DFT results

DD-RSH-CAM gives molybdenum replacing zinc (MoZn) in tetragonal Zn₂SnO₄ (P4₁22, tetragonal) (substitutional site 4a, coordination number 6 with O ligands, mean bond length at the site 2.13 Å) a nearest-neighbour Mo–O distance, charge state +4 of 1.77 angstrom, a Δr(Mo) from the lattice site, q = +4 of 0.14 angstrom, a nearest-neighbour Mo–O distance, charge state +3 of 1.89 angstrom, a Δr(Mo) from the lattice site, q = +3 of 0.03 angstrom, a nearest-neighbour Mo–O distance, charge state +2 of 1.99 angstrom and a Δr(Mo) from the lattice site, q = +2 of 0.04 angstrom.